CH2ClCH2 + Cl⁻ channel of DEA to gaseous CH2ClCH2Cl, parent molecule: 1,2-dichloroethane by PBE0-D3(BJ)//ωB97X-D3(BJ) (remark: not checked against measurements) -> thermochemical threshold Eth(0 K) -0.02 eV
gas-phase dissociative ionization e⁻ + Hf(OiPr)2 → Hf(OiPr)⁺ + OiPr + 2 e⁻ by B2GP-PLYP-D3(BJ)//ωB97X-D3(BJ) (remark: not checked against measurements) -> thermochemical threshold Eth(0 K) 11.25 eV
dissociative ionization of gaseous ReF2 into ReF + F⁺ + 2 e⁻ by electron impact by B2GP-PLYP-D3(BJ)//ωB97X-D3(BJ) (remark: not checked against measurements; a ground state's spin is unsure) -> thermochemical threshold Eth(0 K) 22.66 eV
the gas-phase dissociative ionization e⁻ + SFBr → SBr + F⁺ + 2 e⁻ by PBE0-D3(BJ)//ωB97X-D3(BJ) (remark: not checked against measurements) -> thermochemical threshold Eth(0 K) 20.78 eV
gas-phase dissociative electron attachment e⁻ + MoO2Cl2(NMe3) → MoOCl2(NMe3)⁻ + O by B2GP-PLYP-D3(BJ)//ωB97X-D3(BJ) (remark: not checked against measurements) -> thermochemical threshold Eth(0 K) 5.05 eV
the gas-phase dissociative electron attachment e⁻ + BMe(AsH3) → B(AsH3)⁻ (as loosely held pieces) + CH3 by CCSD(T)//ωB97X-D3(BJ) (remark: not checked against measurements; a ground state's spin is unsure) -> thermochemical threshold Eth(0 K) 2.91 eV
gas-phase dissociative electron attachment e⁻ + HiPr-amd → (CH3)2CHNC(CH3)NH⁻ + iPr, parent molecule: N,N'-diisopropylacetamidine by r2SCAN-D4//ωB97X-D3(BJ) (remark: not checked against measurements) -> thermochemical threshold Eth(0 K) 1.15 eV
the gas-phase dissociative electron attachment e⁻ + mmp → CH3OCH2C(CH3)2 + O⁻, parent molecule: 1-methoxy-2-methyl-2-propoxyl radical by PBE0-D3(BJ)//ωB97X-D3(BJ) (remark: not checked against measurements) -> thermochemical threshold Eth(0 K) 2.56 eV
gas-phase dissociative electron attachment e⁻ + TiCl3(OtBu) → TiCl3⁻ + OtBu by ωB97M-V//ωB97X-D3(BJ) (remark: not checked against measurements) -> thermochemical threshold Eth(0 K) 1.85 eV
gas-phase dissociative electron attachment e⁻ + Se(iPr) → Se⁻ + iPr by B2GP-PLYP-D3(BJ)//ωB97X-D3(BJ) (remark: not checked against measurements) -> thermochemical threshold Eth(0 K) 0.57 eV
Rh(PF3)2 + H⁻ channel of DEA to gaseous RhH(PF3)2 by ωB97M-V//ωB97X-D3(BJ) (remark: not checked against measurements) -> thermochemical threshold Eth(0 K) 2.02 eV
dissociative ionization of gaseous MoOCl3 into MoOCl2 + Cl⁺ + 2 e⁻ by electron impact by ωB97M-V//ωB97X-D3(BJ) (remark: not checked against measurements) -> thermochemical threshold Eth(0 K) 16.20 eV
gas-phase dissociative electron attachment e⁻ + AsH(iPr) → AsH⁻ + iPr by PBE0-D3(BJ)//ωB97X-D3(BJ) (remark: not checked against measurements) -> thermochemical threshold Eth(0 K) 1.22 eV
electron-induced dipolar dissociation of gaseous SnFBr3 into F⁻ and SnBr3⁺ by r2SCAN-D4//ωB97X-D3(BJ) (remark: not checked against measurements) -> thermochemical threshold Eth(0 K) 9.51 eV
the gas-phase dissociative electron attachment e⁻ + HfF(OH)2 → Hf(OH)2⁻ + F by PBE0-D3(BJ)//ωB97X-D3(BJ) (remark: not checked against measurements) -> thermochemical threshold Eth(0 K) 6.47 eV
gas-phase ion-pair formation e⁻ + Si(CH2Ph)F3 → Si(CH2Ph)F2⁺ (rearranged) + F⁻ + e⁻ by ωB97M-V//ωB97X-D3(BJ) (remark: not checked against measurements) -> thermochemical threshold Eth(0 K) 10.36 eV